{"formula": "the gas-phase protolysis Pt(MeCp)(CH3)3 + N2H4 → Pt(NH2NH)(MeCp)(CH3)2 + CH4", "xc": "PW6B95-D3(BJ)//ωB97X-D3(BJ)", "remark": "the same calculation in ωB97M-V missed its lab check on transition metals' reaction enthalpies", "ΔH_rxn at 298 K [kJ mol⁻¹]": -8.0}
{"formula": "gas-phase reaction SiBr4 → SiBr3 + Br", "xc": "RPBE//PBE0-D3(BJ)", "enthalpy of reaction at 298 K [kJ mol⁻¹]": 315.7}
{"formula": "gas-phase reaction CF3CHO → CF3 + HCO", "xc": "ωB97M-V//PBE0-D3(BJ)", "remark": "not checked against measurements", "enthalpy of reaction at 298 K [kJ mol⁻¹]": 348.5}
{"formula": "gas-phase reaction SiH3(iPr) → SiH2 + C3H8", "xc": "CCSD(T)//PBE0-D3(BJ)", "enthalpy of reaction at 298 K [kJ mol⁻¹]": 215.6}
{"formula": "gas-phase reaction RhCp(CO)2 + NH3 → Rh(NH2)(CO)2 + CpH", "xc": "r2SCAN-D4//PBE0-D3(BJ)", "remark": "not checked against measurements", "enthalpy of reaction at 298 K [kJ mol⁻¹]": 173.0}
{"formula": "gas-phase reaction Si(OCH3)3(CH2CH2CH3) + Si(O)(OSiH3)3 → Si(OCH3)3(CH2CH2CH2) + Si(OH)(OSiH3)3", "case": "second reactant: a molecular model of a non-bridging oxygen, which is an Si-O radical; surface modeled: silica", "xc": "r2SCAN-D4//ωB97X-D3(BJ)", "remark": "not checked against measurements", "ΔH_rxn at 298 K [kJ mol⁻¹]": -89.6}
{"formula": "gas-phase reaction CH2C(OH)CHCO → CH2CCCO + H2O", "xc": "ωB97M-V//PBE0-D3(BJ)", "remark": "not checked against measurements", "enthalpy of reaction at 298 K [kJ mol⁻¹]": 147.5}
{"formula": "gas-phase reaction SiH2(NMe2)2 + H2O → SiH(NMe2)2(OH) + H2", "xc": "CCSD(T)//PBE0-D3(BJ)", "enthalpy of reaction at 298 K [kJ mol⁻¹]": -104.7}